First-principles data

Task: estimate the r2SCAN+U result for orthorhombic PbCo(SeO3)2 (Pna2_1, orthorhombic).
Answer: ΔE to next VB (same spin) 0.10 eV